Simulation summary

Compound; Theory; Remark; Activation energy relative to the separately adsorbed reactants [eV]
the reaction Al(CH3)3Cl* + Rh(PF3)2* → Rh(CH3)(PF3)2* + Al(CH3)2Cl* on Rh(100); optB88-vdW//rev-vdW-DF2; "the same calculation in rev-vdW-DF2 missed its lab check; a ligand is bound by another atom than usual; only an estimate, as no saddle converged"; 0.61